First-principles data

Within r2SCAN+rVV10, Bi2O3Y in P-3m1 is found to have a ρ of 7.95 g/cm³, a cohesive energy (E_coh) of 5.08 eV per atom and a DOS at EF of 0.063 per eV per atom.

Within r2SCAN+rVV10, from the Fermi surface, KLi4Sb4 in Immm is found to have a mean intraband plasma frequency of 5.30 eV.

Within r2SCAN+U, Bi7Fe3Ni2O18 in P3 is found to have a ΔEf of -1.37 eV per atom.

Within rev-vdW-DF2, InGaS2 in I4/mcm is found to have a V/N of 23.2 Å3/atom.

Be2ZrF8 in I-4 (temperature: 300) was studied in Boltzmann equation in PET-OMAD (on a structure that the potential relaxed and DFT didn't), where its thermal-conductivity-weighted median phonon mean free path at room temperature from the BTE with a machine-learning interatomic potential equals 36.3 nm.

Within r2SCAN+rVV10, I5La in P21/m is found to have a ρ of 5.28 g/cm³ and a cohesive energy (E_coh) of 3.09 eV per atom.

cinnabar-type HgO was studied in r²SCAN, where its conduction-band density of states effective mass equals 2.35 m_0, its smallest principal value of the conduction-band effective mass tensor equals 0.59 m_0, its heaviest principal electron mass equals 2.57 m_0, its interband spacing to the next-higher band at the electron band edge equals 2.29 eV, its valence-band DOS effective mass equals 6.67 m_0 and its mh* along the lightest direction equals 1.60 m_0.

Within PET-OMAD, LiCaPt in P-62m is found to have an isochoric thermal pressure coefficient γV (ML potential, 300 K) of 2.44 MPa/K.

PdSBrCl in P-1 was studied in an independent-particle absorption spectrum (r2SCAN+rVV10, shifted to HSE06's gap), where its maximum theoretical power conversion efficiency (PCE) of a solar absorber layer 50 nm thick equals 7.9 %, its Δn(589 nm) equals 0.662, its n(589 nm) equals 2.85 and its theoretical optical absorption edge minus bandgap equals 0.16 eV.

Within r²SCAN, P2Se6Sn2 in R-3 is found to have a high-frequency dielectric constant ε∞ (r2SCAN) of 9.73.

CdGe2S4 in I-4 was studied in DD-RSH-CAM with spin-orbit coupling, where its theoretical energy band gap equals 2.51 eV.

Li2NaO4V in I-42m (gap: G0W0) was studied in the Bethe-Salpeter equation (on r2SCAN's bands), where its Bethe-Salpeter binding energy Eb of the first singlet exciton equals 2.587 eV, its energy separation from S1 to the first bright excitonic state equals 320 meV, its splitting between the lowest singlet and the first non-dark singlet equals 320 meV, its total oscillator strength of the first bright excitonic transition equals 0.86 per nm³, its polarization-maximized oscillator strength of the lowest bright excitonic transition equals 1.3 per nm³ and its E(S1) − E(T1) equals 328.5 meV.